First-principles data

Formula & System & Theory & Remark & Result \\
\hline
unsupported (011) nanosheet comprising 8 cationic layers of m-ZrO2 (P21/c) & after adsorption of 2 H2O per 38 Å² on each of the two surfaces & PBEsol on r2SCAN+rVV10 geometries & the same calculation in r2SCAN+rVV10 missed its lab check & surface energy (mean of both faces, relative to the crystal and free H2O at 0 K) 0.15 J/m²; energy change from the bare film (per H2O taken up, negative if favorable) -1.580 eV \\
a free-standing (011) film of 7 cation layers cut from monoclinic (P21/c) Hf0.5Zr0.5O2 & Hf and Zr in alternate planes, bare & HSE06 on r2SCAN+rVV10 geometries & not checked against measurements & surface energy (mean of both faces) 1.68 J/m²; energy relative to the bulk monoclinic (P21/c) phase 562.0 meV per cation; magnitude of the difference between its faces' vacuum levels 0.43 eV \\
freestanding HfO2 membrane with (101) faces and 5 cation layers, derived from the tetragonal P42/nmc polymorph & orientation given for a 3.6 × 3.6 × 5.2 Å bulk cell, 2×1 slab cell, adsorbate-free & r2SCAN on r2SCAN+rVV10 geometries & not checked against measurements & surface energy (mean of both faces) 1.31 J/m²; energy relative to the bulk monoclinic (P21/c) phase 514.5 meV per cation; energy of the crystal that it was cut from relative to the bulk monoclinic (P21/c) phase 147.5 meV per cation; magnitude of the difference between its faces' vacuum levels 0.00 eV \\